Task: estimate the PBE0-D3(BJ)//ωB97X-D3(BJ) result for the gas-phase dissociative ionization e⁻ + SnMe(OH)2 → SnMe(OH) + OH⁺ + 2 e⁻ (remark: not checked against measurements).
Answer: 0 K thermochemical threshold energy 15.36 eV

Task: estimate the r2SCAN on r2SCAN+rVV10 geometries result for a surface Ni atom (bonded to 6 Al and 4 Ni, and to Br of the adsorbate; 0.2 Å below the adsorbate-free surface's top heavy atom; one of 2 alike) beside reacted HBr (split into Br (on Al and Ni) and H (on Ni)) on bare, unpassivated (110) NiAl (at a coverage of 1.08/nm²) (remark: other products may be lower).
Answer: net Bader charge of the nickel atom in the ground state -1.43 e and q_Bader(Ni) with the core hole (hole charge included) -0.64 e

Q: What does harmonic transition-state theory on optB88-vdW//rev-vdW-DF2 give for the reaction Mo(Cp)* → Mo(cyclo[CCHCHCHCH])* + H* on Mo(110) (remark: the same calculation in rev-vdW-DF2 missed its lab check on barriers; the barrier may be too low, as DFT didn't follow the whole path)?
A: The log10 of the forward rate constant in s⁻¹ at 200 °C is 6.7, the log10 of the forward rate constant in s⁻¹ at 300 °C is 7.9, the log10 of the forward rate constant in s⁻¹ at 400 °C is 8.7 and the log10 of the backward rate constant in site⁻¹ s⁻¹ at 300 °C and unit coverages is 4.4.

Q: What does PBE0-D3(BJ)//ωB97X-D3(BJ) give for the gas-phase ion-pair formation e⁻ + IrMe(CO)2 → IrMe(CO)⁻ + CO⁺ + e⁻ (remark: not checked against measurements)?
A: The 0 K thermochemical threshold energy is 14.08 eV.

Q: What does r2SCAN ΔSCF on r2SCAN+rVV10 geometries give for a surface Co atom (bonded to 7 Si, and to I of the adsorbate; 0.4 Å below the adsorbate-free surface's top heavy atom) beside intact adsorbed SiH2I2 on adsorbate-free CoSi2(111) cut to expose an intact Si-Co-Si sandwich layer (at a coverage of 0.91/nm²) (remark: its lab check passed, but had no case like this; its calibration, in a metal, may not carry over; at best metastable, as a reacted form is lower)?
A: The binding energy Eb of the cobalt 2p3/2 level with respect to the Fermi energy after calibration to one experimental line is 778.20 eV.

Q: What does transition-state theory on r2SCAN+rVV10 give for the reaction O-[C5H13O2Si]* + MoOCl4 → O-MoOCl3* + [C5H13O2Si]Cl at a full inhibitor layer of trimethoxy(propyl)silane (bound by Si(nPr)(OMe)3 + H* → SiC5H13O2* + CH4O; 2.8 per nm²) on amorphous SiO2 film surface with an areal OH density of 4.1/nm² (in-plane cell area 1.45 nm², pressure of the gas 10 Pa) (remark: not checked against measurements; one patch of a glass that a learned potential made; the slab has a lower form; with estimated vibrations)?
A: The log10 of the net rate per site in s⁻¹ at 250 °C, ignoring competing reactions is -14.7, the log10 of the net rate per site in s⁻¹ at 400 °C, ignoring competing reactions is -11.6 and the log10 of the net rate per site in s⁻¹ at 550 °C, ignoring competing reactions is -9.7.

Task: estimate the r2SCAN+rVV10 result for H2O2 adsorbed on chlorinated rutile TiO2(110), with 2.6 terminal Cl and 2.6 bridging Cl per nm² (coverage 0.87 per nm², reacted: split into OH (on Ti) and OH (on Cl), 1 O-O bond opened) (remark: not checked against measurements; depends on the slab's thickness; other products may be lower).
Answer: reactive chemisorption energy, gas-phase reference (negative = exothermic) -2.13 eV

Task: estimate the ωB97M-V/SMD//B3LYP-D4 with 12 explicit outer waters result for [RuOF3(OH)(H2O)] in water (singlet with an octahedral ligand arrangement) (remark: a closed shell was kept, though an open one is lower).
Answer: total IAO charge of the explicit outer hydration shell 0.24 e